monoclinic VPtGa in P21/m, No. 11 was studied in DFT-r2SCAN, where its elastic tensor component C46 equals 5.0 GPa.